Computed values

Compound	Symmetry	System	Functional	Remark	Result
tetragonal FeLiP	P4/nmm	(100)-oriented surface, 7.3-Å-thick slab	DFT (PBEsol)	doubtful	near-Fermi-level density of states (DOS, window half-width ≈ 0.2 eV) 0.779 states/eV per atom
tetragonal ordered YSc0.5In0.5N2	P4mm	-	DFT (PBEsol)	-	hole effective mass mh* harmonically averaged over directions 0.368 m_0; Hill shear modulus 106.9 GPa; aggregate Young's modulus Y (VRH) 266.4 GPa; c11 336.0 GPa; c12 74.55 GPa